PW6B95-D3(BJ)//ωB97X-D3(BJ) predicts that the pre-reactive complex of the gas-phase protonolysis reaction MoO2I2 + (CH3)3CNH2 -> MoO2((CH3)3CNH)I + HI (singlet) (remark: not checked against measurements) has a ΔH_298 with respect to the isolated reactants of -73.3 kJ mol⁻¹.
ωB97M-V//ωB97X-D3(BJ) predicts that the reactant complex of the gas-phase addition WO2Cl2 + SiCl(CH3)3 → WO(Si(CH3)3(O))Cl3 (singlet) (remark: not checked against measurements) has a ΔH_298 with respect to the isolated reactants of -21.1 kJ mol⁻¹.
PBE0-D3(BJ)//ωB97X-D3(BJ) gives the post-reactive complex for IrCl3 + SiH2Cl2 → Ir(SiHCl2)Cl2 + HCl (silylation, gas phase) (triplet) (remark: not checked against measurements; strong spin-orbit coupling is left out) a ΔH_298 with respect to the isolated reactants of -119.8 kJ mol⁻¹.
PW6B95-D3(BJ)//ωB97X-D3(BJ) gives the complex formed between MoO2Cl2 and GeH3 prior to the gas-phase abstraction yielding MoO2Cl and GeH3Cl (doublet) (remark: not checked against measurements) a ΔH_298 with respect to the isolated reactants of -27.1 kJ mol⁻¹.